Calculated properties

Compound; Space group; Case; Theory; Remark; Result
amorphous phase of In-Ga-Zn-O with 1:3:2 cation stoichiometry; -; "H atom (neighbours Ga at 1.62 Å (which has 4 O); nearest O at 2.45 and 2.46 Å) at an O vacancy holding one H (charge +1; as H on metal; the missing O was bonded to 3 Ga and 1 Zn; nearest metals Ga at 1.8 Å, Ga at 2.2 Å, Ga at 2.3 Å, Zn at 2.3 Å and Ga at 2.9 Å)"; r²SCAN; "such values missed their lab check, which had only other elements; a learned potential made the glass"; "C_Q (e²qQ/h) of ²H 0.061 MHz; quadrupolar asymmetry 0.11"
gas-phase reaction Hf(N(CH3)2)3Cp + cyclo[OSiH2OSiH2] → Hf(OSiH2OSiH2N(CH3)2)(N(CH3)2)2Cp; -; "second reactant: a molecular model of a siloxane ring of two Si; surface modeled: silica"; transition-state theory with Eckart tunneling on r²SCAN-D4//ωB97X-D3(BJ); "not checked against measurements; in ωB97M-V at 300 °C it's limited by collisions, so only an upper bound; overstated, as the saddle lies below the reactants"; "log₁₀[k∞(100 °C)/(cm³ molec⁻¹ s⁻¹)] -9.6; log₁₀[k∞(200 °C)/(cm³ molec⁻¹ s⁻¹)] -9.5; log₁₀[k∞(300 °C)/(cm³ molec⁻¹ s⁻¹)] -9.5; log₁₀[k∞(400 °C)/(cm³ molec⁻¹ s⁻¹)] -9.5"
Ti; P63/mmc; in tension along [10-10], other stresses relaxed; GGA-PBEsol; "not checked against measurements; in r2SCAN the structure is unstable, or nearly so, even before it's strained; sensitive to the electronic smearing; earlier instabilities weren't tested"; engineering tensile strain at peak stress 20 %
gaseous GeMe2Br2; -; name: dibromodimethylgermane; binary-encounter-Bethe (BEB) theory on Hartree-Fock orbitals with an ωB97M-V threshold; not checked against measurements; "total electron ionization cross section at 100 eV 15.9 Å²; total electron ionization cross section at 200 eV 12.0 Å²; total electron ionization cross section at 500 eV 6.79 Å²; total electron ionization cross section at 1000 eV 4.05 Å²"